Computed values

* Ru adatom at a close-packed Cu(100) step: transition-state theory on PBEsol with r²SCAN+rVV10's prefactor (remark: the same calculation in r2SCAN+rVV10 missed its lab check on barriers; the adatom is metastable, as it's lower once it enters or rearranges the surface) hop frequency per pathway for crossing the descending step at 25 °C 1.3e-14 s⁻¹, hop frequency per pathway for crossing the descending step at 100 °C 2.7e-09 s⁻¹, hop frequency per pathway for crossing the descending step at 250 °C 0.0033 s⁻¹, hop frequency per pathway for crossing the descending step at 400 °C 7.9 s⁻¹